Simulation summary

We ran r2SCAN meta-GGA on RhPdAs in P4/nmm and found that its relative total energy ΔE of the half-Heusler structure is 82 meV/atom.

When LiMgAs in P4/nmm is calculated with r2SCAN+rVV10, the relative total energy ΔE of the half-Heusler structure is -133 meV/atom.